DFT results

PET-OMat-S (machine-learned potential) run on Zr3HfTi2Ge2Si (Amm2) finished: bulk modulus K = 124 GPa
GGA-PBEsol run on ZrTi2AlB (P4/mmm) finished: bulk modulus K = 132 GPa
PET-OMAD-S (machine-learned potential) run on ZnInAlSe3S (P1) finished: bulk modulus K = 37 GPa
GGA-PBEsol run on Ir4P4Te3S (R3) finished: bulk modulus K = 180 GPa
GGA-PBEsol run on ZrTiGe (P-62m) finished: bulk modulus K = 141 GPa
GGA-PBEsol run on Cd3AsBr3 (Pm) finished: bulk modulus K = 15 GPa
MACE-MPA-0 (machine-learned potential) run on Ti2Pt2Ag2InAl (P-4m2) finished: bulk modulus K = 138 GPa
GGA-PBEsol run on Rb2CaCl2I2 (I4/mmm) finished: bulk modulus K = 17 GPa
GGA-PBEsol run on TiNi5Al4 (P4/mmm) finished: bulk modulus K = 172 GPa
GFN1-xTB (tight binding) run on NaCu2Ag3Cl6 (C2) finished: bulk modulus K = 37 GPa
LDA run on Sc2SSe2 (R-3m) finished: bulk modulus K = 42 GPa
GGA-PBEsol run on ZrZn5 (Cmmm) finished: bulk modulus K = 104 GPa